First-principles data

## (110)-oriented NbRu₂Ti surface in P4/mmm, No. 123, 4.3-Å-thick slab
DFT (PBEsol) results
remark: doubtful
density of states within about 0.2 eV of the Fermi energy: 0.849 states/eV per atom

## (010)-oriented GeNi₂Si surface in P2₁/m, No. 11, 6.7-Å-thick slab
DFT-LDA results
density of states within about 0.2 eV of the Fermi energy: 0.425 states/eV per atom

## (0001)-oriented Ag₃Cd surface in P6₃/mmc, No. 194, 9.6-Å-thick slab
revPBE results
remark: doubtful
density of states within about 0.2 eV of the Fermi energy: 0.318 states/eV per atom

## C₃HfTa₂, thin film exposing the (001) face, film thickness ~10 Å, {110}-oriented with respect to the parent cubic axes, W in place of the outermost Ta
WC results
density of states within about 0.2 eV of the Fermi energy: 0.342 states/eV per atom

## AgIn in P3m1, No. 156
DFT-LDA results
remark: doubtful
density of states within about 0.2 eV of the Fermi energy: 0.315 states/eV per atom

## (0001)-oriented Co₂Ni surface in P-3m1, No. 164, 6.0-Å-thick slab
r2SCAN meta-GGA results
density of states within about 0.2 eV of the Fermi energy: 1.283 states/eV per atom
spin polarization near EF: -79.04 %
maximum atom-resolved spin moment: 1.976 Bohr magnetons

## (110)-oriented GeMoSi surface in C2/m, No. 12, 12.0-Å-thick slab
r2SCAN meta-GGA results
density of states within about 0.2 eV of the Fermi energy: 0.458 states/eV per atom

## LuMg, thin film exposing the (11-20) face, ca. 10 Å thick, outermost lutetium exchanged for yttrium
DFT-LDA results
density of states within about 0.2 eV of the Fermi energy: 1.498 states/eV per atom